Compound, Functional, Shortest distance to an O atom at the transition state of the lowest-barrier hop [Å], "Saddle-point height over the outermost atom of the clean surface, lowest-energy hopping path [Å]", net atomic charge from Bader analysis at the saddle of the easiest hop [e], "abs(m_s) of the adatom from Hirshfeld partitioning, saddle point of the lowest-barrier hop [μB]"
isolated Ir adatom on siloxane-terminated α-quartz SiO2(0001), r²SCAN+rVV10, 1.99, 1.34, -0.01, 0.96